DFT results

[DFT-r2SCAN] amorphous InGaZnO4 cooled from the melt at 270 K/ps, In atom (with a share of the trapped electrons; neighbours O at 2.12, 2.23, 2.38 and 2.51 Å; nearest metal Zn at 2.80 Å; 2.46 Å from the defect) at interstitial H (charge -1; as a hydroxyl; nearest metals Ga at 2.4 Å, In at 2.5 Å, Zn at 2.6 Å, In at 2.7 Å and Zn at 2.7 Å) (remark: not checked against measurements; a learned potential made the glass; it may ionize in a larger cell; metals trap two of the electrons, and in HSE06 such forms are almost never as stable as charge +1; includes a lasting rearrangement of the glass; without the cell's charged background, about 0.2 eV higher per unit of positive charge; with the core hole its sign may differ): initial-state indium 1s core-electron binding energy minus its mean value in the film without defects = 0.06 eV, initial-state indium 1s core-electron binding energy minus that of the same atom without the defect = 0.09 eV
[DFT-r2SCAN] amorphous In-Ga-Zn oxide (In:Ga:Zn = 3:2:1), In atom (bonded to 6 O; 2.94 Å from the defect) at an O vacancy holding two H (charge +2; as one H on metal and a hydroxyl; the missing O was bonded to 2 In, 1 Ga and 1 Zn; nearest metals Ga at 1.9 Å, Zn at 2.4 Å, In at 2.7 Å, In at 3.0 Å and In at 3.7 Å) (remark: not checked against measurements; a learned potential made the glass; without the cell's charged background, about 0.2 eV higher per unit of positive charge; with the core hole its sign may differ): initial-state indium 1s core-electron binding energy minus its mean value in the film without defects = -0.01 eV, initial-state indium 1s core-electron binding energy minus that of the same atom without the defect = 0.31 eV